## surface reaction (CH3)3CN_ad → CH3C(CH2)(CH3)N_ad + H_ad on Si-terminated MoSi2(112) (tetragonal phase) in the presence of 7.3 coadsorbed N per nm², slab cell with a surface area of 1.24 nm²
r²SCAN+rVV10//rev-vdW-DF2 results
remark: the same calculation in rev-vdW-DF2 missed its lab check on clean surfaces' barriers; the surface itself rearranges; an adsorbed state may be short-lived; the layer has a lower arrangement that the search missed; may include a further rebuilding of the surface
activation barrier from the adsorbed reactant: 1.77 eV

## H-terminated Si(110) (one H per surface Si atom), etch step (*Si)(*SiH)2Si• + HBr(g) → (*Si)(*SiH)2SiBr + H(g) (the dangling bond taking Br from HBr), A_cell = 1.25 nm²
HSE06-D3(BJ)//r²SCAN+rVV10 with a ωB97M-V cluster correction results
remark: r2SCAN+rVV10 missed its lab check on barriers; a lower path may exist; no saddle was found; semilocal DFT tends to lower or remove radicals' barriers
activation barrier (from the adsorbed state): 0.31 eV

## Ge-site-doped SiGe (F-43m) with 7.3×10²⁰ V atoms per cm³ (3.12% of that sublattice), long-range-ordered alloy, regularly spaced neutral dopants, constrained to the pristine r2SCAN cell, no SO coupling
LAK on r²SCAN geometries results
remark: not checked against measurements
mean energy of the lowest minority-spin V d level in the conduction band (above the valence band edge): 2.16 eV
bottom of the lowest minority-spin V d level in the conduction band (above the valence band edge): 1.66 eV
top of the lowest minority-spin V d level in the conduction band (above the valence band edge): 2.76 eV
filling of the lowest minority-spin V d level in the conduction band: 0.0 %
share on V of the lowest minority-spin V d level in the conduction band: 37 %

## bilayer of GaSe-type GaInS2 (S-Ga-In-S from the bottom) on HfSe2 in AbC CbbC stacking, registry given bottom first, anions in caps, strained to a shared lattice constant a
rev-vdW-DF2 results
remark: not checked against measurements
electrostatic potential step (vacuum above minus below): -211.8 mV

## SiMe3Cl adsorbed on GaAs(100)-(2×2), ending in As-S pairs, molecular adsorption, coverage 0.78 nm⁻²
ωB97M-V//r²SCAN+rVV10 results
remark: not checked against measurements
adsorption energy (negative if bound): -0.71 eV

## Nb [Im-3m, #229], substrate-free layer, 0.7 nm thick, parallel to the (110) plane, thickness: 3 atomic layers, adsorbate: N (ordered, top side only), coverage: 6.4 atoms/nm²
RPBE on rescaled r²SCAN geometries results
density of states at the Fermi level (per atom of the conductor): 1.15 states/(eV atom)

## (010) surface of NiSi (indexed in Pnma with b as the shortest axis), initially clean, following adsorption of 0.9 sulfur atoms per nm², reaction H2S(g) → S(surface) + H2(g), 1.13 nm² slab cell
RPBE//r²SCAN+rVV10 results
remark: not checked against measurements; a rebuilt layer, which a real surface needn't reach; the starting surface has a lower form
mean reaction energy (from zero up to this coverage): -1.16 eV

## an α-In2Se3-type monolayer of Ga2S2Se (S-Ga-S-Ga-Se from the bottom), the polar form is the one with its fourfold metal below, in a form that is polar, but stacked as AbBaC, on its own relaxed lattice
r²SCAN+rVV10 results
remark: not checked against measurements
energy relative to the polar form: 7.86 meV per 5-atom cell

## H-terminated Ge(111) (one H per surface Ge atom), ordered monolayer of the alkyne C14H26 (Ge-H* + R-C≡CH → Ge-CH=CHR*, R = dodecyl), Γ = 3.61 molecules nm⁻², 1/cell
BEEF-vdW on rev-vdW-DF2 geometries results
remark: not checked against measurements
reaction energy per molecule (from the uncoated surface and the gas, negative if favourable): -2.47 eV

## atomic hydrogen adsorbed on the Ir(211) surface with 1.6 preadsorbed acetylacetonate ligands per nm², 1.82 nm² cell, acac: acetylacetonate
r²SCAN+rVV10//rev-vdW-DF2 results
remark: the same calculation in rev-vdW-DF2 missed its lab check on clean surfaces; the layer has a lower arrangement that the search missed; the search may have missed a lower arrangement of the layer; the clean surface's cell may differ in width
change in adsorption energy from the clean surface (positive if weaker): 0.03 eV

## NTi2 [P42/mnm, #136], hafnium diffusion via vacancies, Ti-site substitutional–vacancy pair, vacancy also on the Ti site
optB86b-vdW on r²SCAN geometries results
remark: not checked against measurements
solute-vacancy binding energy (positive if they attract): 0.17 eV

## an Al vacancy near the interface of pseudomorphic Al0.25Ga0.75N on GaN(0001), 1.0 Å into the Al0.25Ga0.75N from interface 2, the N face, (000-1), of GaN against Al0.25Ga0.75N, at a site bonded to 4 N
DFT-HSE06 results
remark: one site in one model
net spin moment (charge state -2): 1 μB
shortest distance across the vacancy, N-N (charge state -2): 3.47 Å
largest Hirshfeld spin of one atom, on N (charge state -2): 0.75 μB

## polar orthorhombic (Pca21) HfO2 with La on 3.12% of the cation sites and V on 3.12% of the cation sites, stress-free, one quasi-random Hf30LaVO64 cell, uniform polarization reversal with oxygen crossing the cation planes, through Pbcm
DFT-r2SCAN results
remark: the same calculation in r2SCAN+rVV10 missed its lab check; real films switch at far lower fields
intrinsic coercive field from the path's steepest slope (forward): 17.1 MV/cm
intrinsic coercive field from the path's steepest slope (backward): 15.8 MV/cm

## RuH2(PF3)4* dissociation to RuH(PF3)4* + H* on the (100) face of Al-terminated RuAl carrying 2.5 CH3 per nm², slab cell with a surface area of 1.61 nm²
harmonic transition-state theory on RPBE//rev-vdW-DF2 results
remark: any barrier to entering the layer is left out; only an estimate, as no saddle converged; may be too fast, as any rise to the separated fragments isn't counted
log10 of the reaction probability per collision from the gas (300 °C, if the layer doesn't block it): -13.6

## surface step SiH2I2* → SiHI2* + H* on the Ni termination of δ-Ni2Si(100) (cell axes b < a < c) covered beforehand with 2.9 CH2CHCH2 per nm², slab cell with a surface area of 1.05 nm²
rev-vdW-DF2 results
remark: this method missed its lab check on clean surfaces' barriers; the layer rearranges into a higher form than its reference, and a lower one may exist; it may split as it lands
activation barrier from the adsorbed reactant: 0.06 eV

## amorphous Ga-Zn mixed oxide with a molar Ga-to-Zn ratio of 2:1, O atom (bonded to 2 Ga and 1 Zn; 3.28 Å from the defect) at an O vacancy holding two H (charge +2; as one H on metal and a hydroxyl; the missing O was bonded to 2 Ga and 1 Zn; nearest metals Ga at 1.8 Å, Ga at 1.9 Å, Zn at 3.2 Å, Ga at 3.4 Å and Ga at 3.5 Å)
DFT-r2SCAN results
remark: not checked against measurements; a learned potential made the glass; without the cell's charged background, about 0.2 eV higher per unit of positive charge; with the core hole its sign may differ
initial-state O 1s binding-energy shift (relative to its element's mean in the defect-free film): 0.06 eV
initial-state O 1s binding-energy shift (relative to the same atom without the defect): -0.02 eV

## RuSi [Pm-3m, #221], zinc diffusion via vacancies, Si-site substitutional–vacancy pair, vacancy also on the Si site
DFT-r2SCAN results
Bader charge of Zn (at the transition state): 0.37 e
magnetic moment of Zn (at the transition state): 0 μB
relaxation volume (at the transition state): 1.1 Å³
shortest Zn-Ru distance (at the transition state): 2.30 Å

## interstitial Cl in amorphous In-Ga-Zn oxide (In:Ga:Zn = 1:1:4), at a site where it rests at charge -1 as a chloride ion, with Cl bonded to Zn at 2.45 Å, Zn at 2.49 Å, Zn at 2.65 Å, Zn at 2.76 Å, Fermi level at the conduction band minimum, against ½Cl2
DFT-HSE06 results
remark: a learned potential made the glass; not checked against measurements; one site in one model; includes a lasting rearrangement of the glass
formation energy (charge -1): -0.88 eV

## amorphous 4:1:1 indium-gallium-zinc oxide, In atom (bonded to 5 O at 2.00 to 2.25 Å), sample 5, generated by quenching, no defect introduced
HSE06 on r²SCAN geometries results
remark: such values missed their lab check, which had only other elements; a learned potential made the glass; the sign means little, as η is near 1
quadrupole coupling C_Q of ¹¹⁵In: -317 MHz

## hydrogenated amorphous silicon carbide (SiC:H) with 42% H (modelled as Si40C44H60), reaction Si-H + CH3OH → Si-OCH3 + H2 of one molecule with one Si-H bond, at one 1.48 Å bond picked as typical, with the attacked Si bonded to 1 H and 3 C, and the leaving H to 1 Si
rev-vdW-DF2 on r²SCAN+rVV10 geometries results
remark: barely checked against measurements; the glass is a bond-switching model; probably about 0.2 eV too low, to judge by coupled cluster on molecules
transition-state energy (relative to the free gas and the empty glass): 2.45 eV
activation barrier (from the molecule's lowest state beside the bond): 2.37 eV

## SnF4 (001) surface, reaction Sn* + 4 F* + 2 SiH4(g) → Sn vacancy + SnH2F2(g) + 2 SiH3F(g) at a top Sn atom (originally bonded to 6 F), 1.65 nm² slab cell
RPBE//r²SCAN+rVV10 results
remark: r2SCAN+rVV10 missed its lab check on which materials etch
overall reaction energy per atom removed: -0.12 eV

## Zr at the Rh/TiN coincidence phase boundary with (111) planes facing each other and N-terminated TiN, one solute per 1.00 nm² of interface, lattice-matched at 16:13 surface cells with a 13.9° twist, mismatch strain of -0.4% and -0.4% taken up by TiN
DFT-PBEsol results
remark: not checked against measurements; an idealized interface, with no sites tried inside the TiN
segregation energy from a substitutional site in bulk Rh (negative if bound) (most stable site): -1.78 eV

## InGaZnO4 (amorphous, low density, 5.24 g/cm³), Ga atom (bonded to 4 O; 3.20 Å from the defect) at an O vacancy with one H 2.6 Å away (charge -1; as H on metal; the missing O was bonded to 2 In and 2 Zn; the metals nearest to the vacant site are In at 1.6 Å, In at 2.0 Å, Zn at 2.2 Å, Zn at 2.3 Å and Ga at 3.4 Å)
DFT-r2SCAN results
remark: not checked against measurements; a learned potential made the glass; metals trap two of the electrons, and in HSE06 such forms are almost never as stable as charge +1; without the cell's charged background, about 0.2 eV higher per unit of positive charge; with the core hole its sign may differ
initial-state Ga 1s binding-energy shift (relative to its element's mean in the defect-free film): 0.02 eV
initial-state Ga 1s binding-energy shift (relative to the same atom without the defect): 0.22 eV

## solid Fe(C8H12ISi)2 (C8H12ISi has SMILES C[Si](C)(C)[c-]1ccc(I)c1), molecular solid crystallizing in P21/c, primitive cell containing 4 formula units
PBE0-D4//rev-vdW-DF2 results
remark: the same calculation in rev-vdW-DF2 missed its lab check on differences between like compounds
static sublimation energy (no vibrations): 117.8 kJ/mol
sublimation enthalpy at 298 K (estimated as the static energy minus 2RT): 112.8 kJ/mol
D4 dispersion part of the static sublimation energy: 134.1 kJ/mol

## the reaction Co(iPr-dad)2* → Co(iPr-dad)* + iPr-dad* on Co/Si-terminated CoSi(100) precovered with 3.8 I per nm², 1.56 nm² cell, iPr-dad: 1,4-diisopropyl-1,4-diazabutadiene
harmonic transition-state theory on rev-vdW-DF2 results
remark: this method missed its lab check on clean surfaces' barriers; the barrier may be too high, as the path starts above the reactants' lowest state; the search may have missed a lower arrangement of the layer; a lower path may have been missed; DFT didn't follow the whole path; may be too fast, as any rise to the separated fragments isn't counted
log10 of the forward rate constant in s⁻¹ (200 °C): -1.9
log10 of the forward rate constant in s⁻¹ (300 °C): 0.7
log10 of the forward rate constant in s⁻¹ (400 °C): 2.5

## anatase (O2Ti), iron interstitial (Fe_{i}), in the lowest-lying minimum on its diffusion path
DFT-PBEsol results
remark: the supercell may bias an open shell's anisotropy; not checked against measurements
lowest principal value of the elastic dipole (positive if it expands the crystal) (charge +3, Fermi level at the valence band top): 11.1 eV
middle principal value of the elastic dipole (positive if it expands the crystal) (charge +3, Fermi level at the valence band top): 15.5 eV
highest principal value of the elastic dipole (positive if it expands the crystal) (charge +3, Fermi level at the valence band top): 20.3 eV

## rock salt Al0.75Sc0.25N with Zn on 8.33% of the cation sites and Ti on 8.33% of the cation sites, stress-free, one quasi-random Al28Sc12Ti4Zn4N48 cell
r²SCAN+rVV10 results
remark: this method missed its lab check
energy relative to the wurtzite phase: 107.0 meV per formula unit

## monoclinic HfO2(001) sandwiched between Ti3AlC(001) electrodes, C atom (bonded to 6 Ti at 2.02 to 2.15 Å; 3.0 Å from the defect's centre; 2.1 Å into the electrode from the electrode's other outer plane) at interstitial F (4.1 Å into the electrode from the electrode's outer plane) in a stack
PBEsol ΔSCF on r²SCAN geometries results
remark: atoms' shifts narrowly missed their lab check; one small model of the interface; the stack's own moments are left out
core-level C 1s binding energy (from the Fermi level, calibrated to one measured line): 282.40 eV
core-level C 1s binding-energy shift (relative to the mean line inside the electrode without the defect): 0.06 eV
initial-state part of the C 1s shift (relative to the mean line inside the electrode without the defect): 0.05 eV
final-state (screening) part of the C 1s shift (relative to the mean line inside the electrode without the defect): 0.01 eV

## sapphire (Al2O3), chromium-on-aluminum substitution (Cr_{Al}), charge +2, spin 1/2, about C1 symmetry, nucleus: Cr with 6 O at 1.68 to 1.98 Å, part of the defect and with the most spin
PBEsol on HSE06 geometries results
net spin on the atom (in its Voronoi cell): 1.005 electrons

## N diffusion along the coincidence interface of Mo(110) with Ti-terminated TiN(111), matched at 14:13 surface cells, rotated by 0.8°, TiN strained by 0.2% and -2.7%
DFT-r2SCAN results
remark: this method missed its lab check; an idealized interface
segregation energy from its most stable site in bulk Mo (negative if bound): -2.86 eV

## C [Fd-3m], Mg on C's site next to Si on C's site, charge +1, spin 1/2, about Cs symmetry, nucleus: C with 4 C at 1.48 to 1.57 Å, 1.48 Å from the atom with the most spin, mean of 2 alike
DFT-HSE06 results
remark: probably depends on the cell's size
isotropic ¹³C hyperfine coupling a: -9.68 MHz
axial ¹³C hyperfine coupling b (A∥ = a + 2b): 2.91 MHz
net spin on the atom (in its Voronoi cell): 0.012 electrons
net s spin on the atom (in its PAW sphere): -0.001 electrons
net p spin on the atom (in its PAW sphere): 0.006 electrons

## MgO [Fm-3m, #225], titanium–lithium complex (Ti_{Mg}–Li_{Mg}), charge 0, spin 1/2, about Cs symmetry, nucleus: O with 1 Ti at 2.09 Å and 5 Mg at 2.12 to 2.13 Å, 2.09 Å from the atom with the most spin, mean of 2 alike
DD-PBE0 on HSE06 geometries results
isotropic ¹⁷O hyperfine coupling a: 0.65 MHz
axial ¹⁷O hyperfine coupling b (A∥ = a + 2b): -3.85 MHz
quadrupole coupling eQVzz/h of ¹⁷O: 0.79 MHz
net spin on the atom (in its Voronoi cell): 0.026 electrons